Y₂I₃ (001) (space group C2/m)
functional: r2SCAN+rVV10
E_vac − E_CBM (semilocal DFT): 4.00 eV
semilocal ionisation potential IP = E_vac − E_V: 4.58 eV

indium(II) sulfide (space group Pnnm)
functional: DFT (r2SCAN)
D_calc: 4.88 g/cm³
energy above the convex hull of competing phases: -38 meV per atom
observed: density 5.18 g/cm³

YW₁₅Rh₄₈ (space group Fmm2)
functional: DFT-PBEsol
G: 154 GPa
E-modulus: 395 GPa

Pd₈Ge (space group I4/mmm)
functional: DFT (r2SCAN)
volume: 14.8 Å3/atom

CaGaH₅ (space group P2₁)
functional: hybrid DFT (HSE06)
calculated E_g^dir: 5.33 eV
calculated electronic band gap E_g with SOC included: 5.25 eV

Ba₃AsP₂ (space group P6̄2m)
functional: r2SCAN+rVV10
volume: 34.0 Å3/atom

Sr₃Nb₄O₁₂ (space group Im3̄)
functional: DFT (r2SCAN)
volume: 13.4 Å3/atom

NaCu15Al16Se24S8 (space group P1)
functional: B3LYP
volume: 22.2 Å3/atom

TlSnTe₂ (space group P3̄m1)
functional: r2SCAN+rVV10
magnetic moment: 0.00 Bohr magnetons per atom

Ag₄SnSe₅ (space group I4/m)
functional: DFT (r2SCAN)
volume: 21.8 Å3/atom

ZrTaAs (001) (space group I4/mmm)
functional: DFT (r2SCAN)
vacuum work function: 2.88 eV

Li₃LaGa₂ (space group C2/m)
functional: r2SCAN+rVV10
bulk elastic modulus: 39 GPa